Calculated properties

LaCoAlGa [Cmc2_1, No. 36], using the YCoAlGa cell parameters / HSE06 / computed energy gap: 0.0 eV
Ca3HgO [Pm-3m, No. 221] / r²SCAN / electronic DOS in a window of about ±0.2 eV centered on the Fermi energy: 0.530 states/eV per atom
Mo2Pt2Se5Te3 [Pm, No. 6] / HSE06 / computed energy gap: 0.0 eV
PbSbNO2 [P4/mmm, No. 123] / LDA / computed energy gap: 0.0 eV
SnIn4Se7 [P-3m1, No. 164] / rev-vdW-DF2 (remark: doubtful) / atomic volume: 26 A^3/atom
Ca2MgPt4Ge3 [P-4m2, No. 115] / HISS / computed energy gap: 0.0 eV
Zr4P [Pm-3m, No. 221] / r²SCAN / electronic DOS in a window of about ±0.2 eV centered on the Fermi energy: 1.084 states/eV per atom / modulus of rigidity (Hill average): 54.43 GPa / aggregate Young's modulus Y (VRH): 140.1 GPa / elastic constant C11: 238.2 GPa / elastic constant C12: 45.39 GPa / elastic constant C44: 36.40 GPa
Y6IrO12 [R-3, No. 148] / HSE06 / computed energy gap: 2.0 eV
Ba5Hg [C2/m, No. 12] / r²SCAN / formation energy: -0.2 eV per atom
PbMgSe2 [Pmmn, No. 59], shear strain of +4.5% between the [010] and [100] directions / r2SCAN+rVV10 / mean nearest-neighbor separation: 2.679 Å / min. Mg–1NN distance: 2.566 Å / longest center-to-vertex distance in the Mg coordination polyhedron: 2.592 Å
Ge4SSe2Te [Pm, No. 6] / rev-vdW-DF2 / atomic volume: 24 A^3/atom
PbSi4C4Sn [Cm, No. 8] / WC / electronic DOS in a window of about ±0.2 eV centered on the Fermi energy: 0.151 states/eV per atom